Formula & Symmetry & System & Method & Theoretical bandgap energy [eV] \\
\hline
BiSAt & P2₁/m, No. 11 & - & PBE0 & 2.5 \\
LiLuPdSn & F-43m & on the lattice of LiLuNiSn & HSE06 & 0.6 \\